Within r2SCAN-D4//ωB97X-D3(BJ), the gas-phase dissociative ionization e⁻ + HfCp2Me2 → HfCp2Me⁺ + CH3 + 2 e⁻ (remark: not checked against measurements) is found to have a minimum energy thermochemically required for the reaction at 0 K of 8.37 eV.